Calculated properties

Compound & Case & Functional & Result \\
\hline
reactant complex (RC) for IrCl3 + (CH3)2NNH2 → Ir(CH3N(CH3)NH)Cl2 + HCl (protolysis, gas phase) & triplet & ωB97X-D3(BJ) & distance between the Ir and Cl atoms whose bond is broken in the reaction 2.26 Å; MBO of the Ir–Cl bond that breaks in the reaction 0.93; distance between the H and N atoms whose bond is broken in the reaction 1.02 Å; MBO of the H–N bond that breaks in the reaction 0.94; Ir-N internuclear distance for the bond formed in going from reactants to products 2.10 Å; Mayer bond order of the new Ir–N bond made by the reaction 0.61 \\
entrance-channel complex for gas-phase formation of Ir(SiClF2)Cl2 from IrCl3 and SiF2 by insertion & triplet & ωB97X-D3(BJ) & distance between the Ir and Cl atoms whose bond is broken in the reaction 2.25 Å; MBO of the Ir–Cl bond that breaks in the reaction 0.93; Ir-Si internuclear distance for the bond formed in going from reactants to products 2.16 Å; Mayer bond order of the new Ir–Si bond made by the reaction 1.40; Si-Cl internuclear distance for the bond formed in going from reactants to products 3.17 Å; Mayer bond order of the new Si–Cl bond made by the reaction 0.11 \\
protonolysis channel of the gas-phase IrCl(CO)3 + HN(CH3)2 reaction leading to Ir(N(CH3)2)(CO)3 + HCl & - & ωB97X-D3(BJ) & d(Ir-Cl) for the reacting bond of reactant 1 2.33 Å; Mayer bond order of the first reactant's reacting iridium–chlorine bond 0.75; atomic charge of Ir in the first reactant from Hirshfeld population analysis 0.00 e; R_H–N (reacting bond in reactant 2) 1.01 Å; H–N Mayer bond order in the second reactant (reacting bond) 0.98 \\